[HSE06] monoclinic ZnHgCdSe₃ [Cc, monoclinic] (remark: doubtful: it includes the strain energy of another functional's geometry): ΔH_mix relative to Cd₂ZnSe₃ (Imm2) and Hg₂ZnSe₃ (Imm2) = 0.432 meV/atom